TiVW2 (P4/mmm)
functional: HSE12
cell volume per atom: 15 Å³/atom

CdAlInS4 (I-4)
functional: BLYP
electron effective mass m*: 0.31 mₑ

B1 strontium oxide, under uniaxial strain of -0.5% in the [110] direction
functional: r²SCAN
density: 4.995 g/cm³
average distance from each atom to its closest neighbor: 2.580 Å
shortest center-to-vertex distance in the Sr coordination polyhedron: 2.580 Å
longest Sr bond length in the first coordination shell: 2.587 Å
mean lateral strain ε$_{lat}$: 0.119 %
expt.: unstrained SrO (cubic, Fm-3m): density 4.99 g/cm³ (single crystal, 300 K)

VSnS$_{3}$Se (P3m1)
functional: r²SCAN+D3(BJ)
E$_{form}$: -0.5 eV per atom